Calculated properties

## rhombohedral Ag₂Hg₆BiSbO₁₂ (space group R3̄)
hybrid DFT (HSE06) results
remark: doubtful: it includes the strain energy of another functional's geometry
mixing energy relative to AgHg₃SbO₆ and AgHg₃BiO₆ in the R3̄c structure: 0.496 meV per atom